Simulation summary

Formula	Symmetry	System	Method	Remark	Quadrupole coupling eQVzz/h of ²⁵Mg [MHz]	Net spin on the atom (in its Voronoi cell) [electrons]
MgO	Fm-3m	Ga on Mg's site next to a vacancy of Mg, charge 0, spin 1/2, about Cs symmetry, nucleus: Mg with 6 O at 2.01 to 2.23 Å, 2.23 Å from the atom with the most spin	PBEsol on HSE06 geometries	HSE06, which gave the structure, may spread the hole too far	2.51	0.006